Computed values

Crystal, Symmetry, Method, Lattice parameter a [Å], c [Å], ρ [g/cm3], Average nearest-neighbor distance [Å], Shortest interatomic contact [Å]
GaZn₃Ca, I4mm, DFT-r2SCAN, 4.212, 10.53, 5.441, 2.640, 2.464